{"compound": "an adlayer of CH2CHCHCH2 on Ru(10-11)", "system": "0.93 nm² cell", "method": "optB88-vdW//rev-vdW-DF2", "integral adsorption energy per adsorbate at 1.1 nm⁻² (negative if bound) [eV]": -2.52, "integral adsorption energy per adsorbate at 2.2 nm⁻² (negative if bound) [eV]": -2.42, "integral adsorption energy per adsorbate at 3.2 nm⁻² (negative if bound) [eV]": -2.28, "integral adsorption energy per adsorbate at 4.3 nm⁻² (negative if bound) [eV]": -1.67}